Calculated properties

Crystal, Symmetry, Functional, Remark, "Energy of mixing ΔE_mix (reference states: K2SnO3 and K2SiO3, both in space group Pnma) [meV atom⁻¹]"
SnK8Si3O12, No. 6, SevenNet-0+D3(BJ) (machine-learned potential), doubtful: the cell and its end members may not have kept one structure, 37.50